At the r2SCAN+rVV10 level, polar orthorhombic Hf0.5Zr0.5O2 (space group Pca2_1) with 6.25% of the cations replaced by Sc and 3.12% of the anions replaced by Cl (zero stress, one Hf15Zr15Sc2O62Cl2 special quasirandom structure (SQS)) shows a mean Bader charge of Sc of 2.08 e, a mean Bader charge of Hf of 2.73 e, a mean Bader charge of Zr of 2.68 e, a mean Bader charge of O of -1.35 e and a mean Bader charge of Cl of -0.70 e.